{"compound": "triclinic C36H26Cl2N2O8", "space_group": "#2", "method": "r2SCAN+rVV10", "occupation n_2p per C atom": 2.7, "carbon 2p band centre (filled states only, valence band top at zero) [eV]": -5.10, "occupation n_1s per H atom": 0.7, "hydrogen 1s band centre (filled states only, valence band top at zero) [eV]": -6.31, "occupation n_2p per O atom": 4.7, "oxygen 2p band centre (filled states only, valence band top at zero) [eV]": -3.50}
{"compound": "tetragonal intermetallic BaRhSn", "space_group": "#129", "method": "r2SCAN", "occupation n_5p per Ba atom": 6.0, "band center ε_5p − E_F of occupied Ba states [eV]": -14.12, "occupation n_4d per Rh atom": 8.5, "band center ε_4d − E_F of occupied Rh states [eV]": -2.48, "occupation n_5s per Sn atom": 1.6, "band center ε_5s − E_F of occupied Sn states [eV]": -7.69}
{"compound": "monoclinic UCl3F", "space_group": "#12", "method": "r2SCAN+rVV10", "occupation n_6d per U atom": 1.5, "uranium 6d band centre (filled states only, valence band top at zero) [eV]": -4.43, "occupation n_5f per U atom": 2.8, "uranium 5f band centre (filled states only, valence band top at zero) [eV]": -0.96, "occupation n_3p per Cl atom": 5.2, "chlorine 3p band centre (filled states only, valence band top at zero) [eV]": -3.13}
{"compound": "trigonal CsAgFe2Br8 (cesium silver iron bromide)", "space_group": "#147", "method": "r2SCAN+U+rVV10", "occupation n_4p per Br atom": 5.5, "bromine 4p band centre (filled states only, valence band top at zero) [eV]": -1.98}
{"compound": "tetragonal intermetallic La2Ni3AuSn4", "space_group": "#115", "method": "r2SCAN", "occupation n_5d per Au atom": 9.6, "band center ε_5d − E_F of occupied Au states [eV]": -5.20, "occupation n_5s per Sn atom": 1.4, "band center ε_5s − E_F of occupied Sn states [eV]": -7.72, "occupation n_5p per Sn atom": 2.9, "band center ε_5p − E_F of occupied Sn states [eV]": -2.93}
{"compound": "hexagonal Zr2GaN (zirconium gallium nitride)", "space_group": "#194", "method": "r2SCAN", "occupation n_2p per N atom": 4.0, "band center ε_2p − E_F of occupied N states [eV]": -5.36}
{"compound": "orthorhombic intermetallic La6Zn5In", "space_group": "#65", "method": "r2SCAN", "occupation n_5s per In atom": 1.2, "band center ε_5s − E_F of occupied In states [eV]": -5.38, "occupation n_5p per In atom": 2.2, "band center ε_5p − E_F of occupied In states [eV]": -1.42}
{"compound": "orthorhombic MnInTiS3 (manganese indium titanium sulfide)", "space_group": "#63", "method": "r2SCAN", "occupation n_3d per Mn atom": 5.4, "band center ε_3d − E_F of occupied Mn states [eV]": -3.42, "occupation n_5s per In atom": 1.6, "band center ε_5s − E_F of occupied In states [eV]": -4.30, "occupation n_5p per In atom": 1.3, "occupation n_3d per Ti atom": 2.7}